crystal	case	theory	remark	result
MoCl5(ads) → MoCl4(ads) + Cl(ads) on Mo(110) at a B precoverage of 23.2 nm⁻²	1.12 nm² cell	rev-vdW-DF2	this method puts whole depositions too far uphill; an adsorbed state may be short-lived	energy of reaction with all species adsorbed separately -3.39 eV
bond-breaking step that turns adsorbed IrF3 into adsorbed IrF2 plus fluorine adatom on Al/Ir-terminated IrAl(110)	-	rev-vdW-DF2	this method puts whole depositions too far uphill	energy of reaction with all species adsorbed separately -0.07 eV
reaction Ir(acac)(CO)2* → Ir(acac)(CO)* + CO* on Ir(211)	acac: acetylacetonate	optB88-vdW//rev-vdW-DF2	this method puts whole depositions too far uphill	energy of reaction with all species adsorbed separately -0.56 eV
bare Ru(0001)	reaction Hf(NEtMe)4 → Hf(NEtMe)3* + NEtMe* (Hf(NEtMe)4 = tetrakis(ethylmethylamido)hafnium) at a full inhibitor layer of acetylacetone (enol) (bound by Hacac → C5H7O2* + ½ H2; 2.5 per nm²), less one molecule per cell,, 1.57 nm² cell	optB88-vdW//r2SCAN+rVV10	not checked against measurements; other bonds change too	reaction energy to the adsorbed products, relative to the separated reactants -0.67 eV
cleavage of hydrogen from surface-bound CH3C(CH)NH, with CH3C(CH)N and H both staying adsorbed, on CoSi2(111) terminated by silicon	-	RPBE//rev-vdW-DF2	not checked against measurements	energy of reaction with all species adsorbed separately 0.45 eV
the reaction SiClF* → SiF* + Cl* on Si/Ti-terminated C54-TiSi2(131) (axes a < b < c)	-	r2SCAN+rVV10//rev-vdW-DF2	not checked against measurements	energy of reaction with all species adsorbed separately -0.36 eV
a-SiO2 (4.1 OH/nm²)	reaction O-[C4H12NSi]* + Ru(EtCp)(NC4H4) → O-Ru(NC4H4)* + [C4H12NSi]EtCp (Ru(EtCp)(NC4H4) = (ethylcyclopentadienyl)(pyrrolyl)ruthenium) at a full inhibitor layer of bis(dimethylamino)dimethylsilane (bound by SiMe2(NMe2)2 + H* → SiC4H12N* + C2H7N; 2.1 per nm²), 1.45 nm² cell	r2SCAN+rVV10	not checked against measurements; one patch of a glass that a learned potential made; the slab has a lower form	reaction energy to the adsorbed products, relative to the separated reactants 2.58 eV; overall reaction energy, separated reactants to separated products 3.61 eV
reaction Al(C2H5)(acac)* → Al(acac)* + C2H5* on Al/Ni-terminated NiAl(110)	acac: acetylacetonate	RPBE//rev-vdW-DF2	this method puts whole depositions too far uphill	energy of reaction with all species adsorbed separately 0.46 eV
Al(CH2CHCH2)(C2H5)2(a) → Al(CH2CHCH2)(C2H5)(a) + C2H5(a), RhAl(110), Al/Rh termination	-	r2SCAN+rVV10//rev-vdW-DF2	this method puts whole depositions too far uphill; a bond is so stretched that an adsorbate may be little more than its pieces	energy of reaction with all species adsorbed separately -0.15 eV
clean copper (111) surface	reaction C4H10N* + H2 → BuNH2 + H* at a full inhibitor layer of butylamine (bound by BuNH2 → C4H10N* + ½ H2; 6.1 per nm²), 1.48 nm² cell	r2SCAN+rVV10	this method missed its lab check on layers' densities and losses	reaction energy to the adsorbed products, relative to the separated reactants -0.73 eV; overall reaction energy, separated reactants to separated products 0.27 eV; energy of the separated products relative to the separated reactants, with surface annealing 0.15 eV; desorption energy of the gaseous by-product 1.00 eV
elementary step CH3NC(CH3)(O)NCH3* + O* → CH3NC(CH3)(O)NCH2* + OH* on Co(0001)	-	optB88-vdW//rev-vdW-DF2	not checked against measurements	energy of reaction with all species adsorbed separately 0.27 eV
a-SiN:H ([H] = 20 at.%, cell composition Si44N62H26)	reaction Si-H + HF → Si-F + H2 of one molecule with one Si-H bond, mean over 3 typical bonds	r2SCAN+rVV10	this method missed its lab check on reaction energies; the glass is a bond-switching model	ΔE_rxn (vs. free molecule + empty glass, by-product removed to the gas phase, negative = favourable) -1.50 eV